With r²SCAN, we obtain for LaNi5As2 (Immm) an electrons per atom (filled shells, As 4s) of 1.5, a band centre from the Fermi level (filled shells, As 4s) of -12.36 eV, an electrons per atom (filled shells, As 4p) of 3.8 and a band centre from the Fermi level (filled shells, As 4p) of -4.78 eV.

With r²SCAN, we obtain for Cu1 Gd3 S7 Sn1 (P63) a mean Bader basin volume (Gd) of 16.8 Å³, a mean Bader basin volume (Cu) of 13.6 Å³, a mean Bader basin volume (Sn) of 16.3 Å³ and a mean Bader basin volume (S) of 25.9 Å³.

Calculations on Sr2Rh3As4 (P4mm) with r²SCAN yield a permittivity at 633 nm (ε1) of -2.1 and a permittivity at 633 nm (ε2) of 15.

Calculations on rubidium copper trichloride (C2/c) with r²SCAN+U yield a mean Bader basin volume (Rb) of 28.6 Å³, a mean Bader basin volume (Cu) of 10.8 Å³ and a mean Bader basin volume (Cl) of 30.0 Å³.

Calculations on Ca3 Ni1 Pd1 (P21/m) with r²SCAN yield a quadrupole coupling size (Pd) of 40.8 MHz and a highest NQR line (Pd) of 11.9 MHz.

With r²SCAN+rVV10, we obtain for Br8 N4 P4 (P42/n) a distance to the next valence band of 0.00 eV.

With r²SCAN, we obtain for Ba3ScIr2O9 (P-3m1) a states at the Fermi level per eV per atom of its element (Ba 5d) of 0.044, a states at the Fermi level per eV per atom of its element (Sc 3d) of 0.038, a states at the Fermi level per eV per atom of its element (Ir 5d) of 0.89 and a states at the Fermi level per eV per atom of its element (O 2p) of 0.14.

Calculations on C2 Nb1 Y2 (C2/c) with r²SCAN yield an interband ε2 (3 eV) of 9.5 and an interband ε2 (5 eV) of 7.9.

With r²SCAN, we obtain for ZnAlF5·2H2O (Imma) a mean Bader basin volume (Zn) of 8.5 Å³, a mean Bader basin volume (Al) of 3.0 Å³, a mean Bader basin volume (O) of 16.8 Å³, a mean Bader basin volume (H) of 1.7 Å³ and a mean Bader basin volume (F) of 13.4 Å³.

With r²SCAN, we obtain for Sr3Cu2Sc2O5S2 (I4/mmm) a mean Bader charge (Sr) of 1.57 e, a mean Bader charge (Cu) of 0.42 e, a mean Bader charge (Sc) of 2.03 e, a mean Bader charge (O) of -1.44 e and a mean Bader charge (S) of -1.19 e.

Calculations on F6 Hg1 K1 Tl1 (P312) with r²SCAN yield an electrons per atom (filled shells, Hg 5d) of 9.9, a band centre from the valence band top (filled shells, Hg 5d) of -3.41 eV, an electrons per atom (filled shells, F 2p) of 5.7 and a band centre from the valence band top (filled shells, F 2p) of -1.87 eV.

Calculations on Y3Ir2Si4 (C2/m) with r²SCAN yield a shear modulus of 70.5 GPa, a Young's modulus of 178 GPa, a Poisson ratio of 0.26, a density of 7.53 g/cm³, a hydrostatic bulk modulus of 123 GPa and a universal anisotropy index of 0.70.

Calculations on Br6 K2 Li1 Sb1 (R-3) with r²SCAN+rVV10 shifted to the HSE06 gap yield an onset of direct absorption at 1 per μm of 3.56 eV, a calculated onset above band gap of 0.20 eV, an onset of direct absorption at 10 per μm of 3.69 eV, a direct absorption at 589 nm of 0.00 per μm and an efficiency of an ideal solar cell 0.5 μm thick by direct absorption of 0.9 %.

Calculations on Pt1 Si3 Y3 (C2/m) with r²SCAN yield a wavelength (dip in reflectance) of 740 nm and a reflectance (dip in reflectance) of 42 %.

With r²SCAN, we obtain for Sn5O2(PO4)2 (P-1) an electrons per atom (filled shells, O 2p) of 5.0 and a band centre from the valence band top (filled shells, O 2p) of -4.03 eV.

With r²SCAN shifted to the HSE06 gap, we obtain for Na3CeEr2S6 (C2/m) a refractive index at 589 nm (perpendicular to the ab plane) of 2.03, a refractive index at 589 nm (at 24° from a) of 2.14 and a refractive index at 589 nm (at 24° from b) of 2.15.